Computed values

Crystal; Method; d_B-O (central atom-ligand bond) [Å]; IAO atomic charge at the B center [e]; net atomic charge of the central boron atom by Bader partitioning [e]
gaseous B(OH)3; PBE0-D3(BJ); 1.366; 0.74; 2.39